crystal	symmetry	functional	mean distance between the niobium site and the 10 closest atoms [Å]
monoclinic NbWGe2Si2	C2/m	r2SCAN meta-GGA	2.700
VNbGe4	C2/m	r2SCAN meta-GGA	2.765
monoclinic WNbGeSi3	Cm	r2SCAN meta-GGA	2.698